{"formula": "B₆N₃PSb₂", "sg": "No. 157", "xc": "GGA-PBE", "remark": "doubtful: the cell and its end members may not have kept one structure", "mixing enthalpy with respect to P3m1 B₂NP and P3m1 B₂NSb [meV per atom]": 51.38}